CuMn3NiO8 in R3m | r²SCAN+U | magnetization M: 0.00 Bohr magnetons per atom
BrCsF4Pb2 in P-3m1 | HSE | magnetization M: 0.00 Bohr magnetons per atom